compound; symmetry; system; functional; remark; result
HgLiFrS2; I-4m2; -; PBEsol; doubtful; "mean electronic dielectric constant ε∞ 5.968; long-wavelength refractive index n∞ averaged over polarisation directions 2.443"
Fe2MgSiP; I4mm; on the lattice of CdFe2SiP; PBEsol; -; density of states within about 0.2 eV of the Fermi energy 0.712 states/eV per atom
TlLi2AsS4; I-42m; -; MACE-MPA-0 (machine-learned potential); -; volume per atom 23.1 Å³ per atom
LaPdSn; P63/mmc; -; HSE06; -; "density of states within about 0.2 eV of the Fermi energy 0.629 states/eV per atom; VRH shear modulus G 33.84 GPa; E_Hill 88.07 GPa; VRH Poisson's ratio 0.301; longitudinal wave velocity of the polycrystalline aggregate 3.839 km s⁻¹; polycrystalline transverse sound velocity 2.048 km s⁻¹"
Ni5GeGa; P4/mmm; -; HSE06; without LO-TO splitting; highest optical phonon frequency at Γ 295 cm^-1
BSi2As; I-42d; -0.75% biaxial strain in the (001) plane; SOGGA; without LO-TO splitting; highest optical phonon frequency at Γ 765 cm^-1
Ti3VC2P2; P3m1; -; r²SCAN+D3(BJ)+SOC; -; calculated band gap Eg 0.00 eV
AuTa4; Fmmm; -2% biaxial strain in the (010) plane; PET-OMAD-S (machine-learned potential); -; "strain energy per atom 9.758 meV/atom; average in-plane stress (σxx + σyy)/2 (tensile > 0) -4.670 GPa"